First-principles data

Compound  Symmetry  Case  Method  Remark  Result
AuNb₂ (100)  P4/nmm, No. 129  t_film = 6.7 Å  r2SCAN  -  work function Φ 3.75 eV
CuAl2-type NiTa₂  -  Li_Ni center, dopant: Li, 25%  r2SCAN  -  density of electronic states g(E) within roughly 0.4 eV on either side of the Fermi level 0.915 states/eV per atom
Co₂Ni₆Pt  C2/m, No. 12  -  PBEsol  -  average volume per atom 11.0 A^3/atom
Cu₃GeLa₂  Fmmm, No. 69  neutral v_Ge center, 36-atom simulation cell, with respect to the elemental phases  r2SCAN+D3(BJ)  -  ΔEf 2.38 eV
As₂W (010)  C2/m, No. 12  t_film = 8.2 Å  PBEsol  -  density of electronic states g(E) within roughly 0.2 eV on either side of the Fermi level 0.533 states/eV per atom
Cs2Zn3S4  Ibam  neutral S vacancy, 36-atom cell, from the pure elements  SevenNet-l3i5 (machine-learned potential)  -  ΔEf 3.17 eV
Cl₆MgMnRb (100)  C2, No. 5  t_film = 9.8 Å  HSE06  -  mean nearest-neighbor separation 2.409 Å; film thickness measured between the outermost atomic centers 9.438 Å; minimum interatomic distance 2.216 Å
MoPdV₂  P4/nmm, No. 129  -  r2SCAN  -  average volume per atom 14.3 A^3/atom
Al₂C₃TaTi₄  R3m, No. 160  Cl_C center (site 3 of 3), 1/12 substitution  r2SCAN+D3(BJ)-ATM+SOC  doubtful: it includes the strain energy of another functional's geometry  substitutional energy 1.40 eV
MnZnFe4O8  F-43m  -  r2SCAN+rVV10  -  spin polarisation near the Fermi level 40.09 %; maximum spin magnetic moment on a single atom 4.208 μB
AgI₄Li₂Na (100)  I-42m, No. 121  t_film = 9.9 Å  HSE06  -  VBM depth below vacuum 6.70 eV
Co₃Ni (111)  Pm-3m, No. 221  t_film = 8.0 Å  PBEsol  -  surface energy γ 2.48 J/m^2
Cu5ZnO8  F-43m  neutral O vacancy (next to 4 Cu), 28-atom cell  LDA  -  density of electronic states g(E) within roughly 0.4 eV on either side of the Fermi level 0.875 states/eV per atom; net spin magnetization integrated over the cell 0.001 μB; maximum spin magnetic moment on a single atom 0.001 μB
Ta2W2MoS10  -  neutral Ta vacancy (site 1 of 2) in a sheet, 30-atom cell  optPBE-vdW  -  work function Φ 5.96 eV
CdZn7S8  Pm  -  HSE06  -  calculated largest energy gap near the Fermi level 3.058 eV; calculated energy separation between the highest filled and lowest empty states 3.058 eV
GaMg₁₄Mn  P-6m2, No. 187  -  r2SCAN  -  cell length a 6.280 Å; length of lattice vector c 10.03 Å